Cs12Ag5BiAuTa5Te20Se4 (F222) by r2SCAN+rVV10 -> density 5.57 g/cm³, cohesive energy 3.55 eV/atom
monoclinic Ca5Mg4N6 (C2/m, No. 12) by DD-RSH-CAM -> calculated excess of the least direct gap over the band gap by DD-RSH-CAM 0.00 eV
Li31MnO8SeCl15 (P2) by r²SCAN -> bulk modulus 43 GPa
tetragonal Ir3GaSb (P4/nmm, No. 129) by r²SCAN -> density 15.43 g/cm³, cohesive energy 5.43 eV/atom, states at Fermi level 0.222 per eV per atom
orthorhombic LaAlBr6 (Pnna, No. 52) by HSE06 -> calculated band gap 4.9 eV
rhombohedral RbZn2VMoO8 (R3, No. 146) by HSE06 -> calculated band gap 4.7 eV
cubic silver ditungstate (Ag2W2O7) (Fd-3m, No. 227) by r2SCAN+U -> shear modulus 109 GPa, Young's modulus 273 GPa
2H-vanadium disulfide by r2SCAN+rVV10 -> barrier to sliding 1.52 meV/Å², barrier to sliding, at the harder gap if there are two 1.52 meV/Å²
Mo2ZnSi2 (P4/mbm) by r²SCAN -> volume 14 Å³ per atom
orthorhombic Ag2HgSnTe4 (Pmn2_1, No. 31) by r2SCAN+rVV10 -> shear modulus 12 GPa, Young's modulus 34 GPa
orthorhombic NiIrP6(010) surface (Pmmn, No. 59) by r²SCAN -> work function 5.3 eV
monoclinic Rh6In3AsS4 (P2, No. 3) by HSE06 -> calculated band gap 0.0 eV